Simulation summary

unsupported 8-cation-layer HfO2 (100) slab cleaved from the tetragonal P42/nmc phase, indexed on a 3.6 × 3.6 × 5.2 Å cell, with 3 H2O taken up on each face per 37 Å² cell by one-shot HSE06 on r2SCAN+rVV10 orbitals and geometries (remark: not checked against measurements; it may have no barrier to the lower form; only metastable) => energy relative to the bulk monoclinic (P21/c) phase and free H2O at 0 K 101.8 meV per cation
substrate-free ZrO2 film with a thickness of 6 cation layers, cut parallel to the (100) plane of the polar Pca21 crystal, polar axis c, with 4 H2O taken up on each face per 26 Å² cell by LDA on r2SCAN+rVV10 geometries (remark: not checked against measurements) => energy relative to the bulk monoclinic (P21/c) phase and free H2O at 0 K -435.7 meV per cation, energy of the crystal that it was cut from relative to the bulk monoclinic (P21/c) phase 40.1 meV per cation
unsupported 6-cation-layer Hf0.5Zr0.5O2 (101) slab cleaved from the tetragonal P42/nmc phase, indexed on a 3.6 × 3.6 × 5.2 Å cell, Hf and Zr in alternate planes, with 2 H2O taken up on each face per 45 Å² cell by r2SCAN on r2SCAN+rVV10 geometries (remark: not checked against measurements) => energy relative to the bulk monoclinic (P21/c) phase and free H2O at 0 K 177.1 meV per cation, energy of the crystal that it was cut from relative to the bulk monoclinic (P21/c) phase 114.1 meV per cation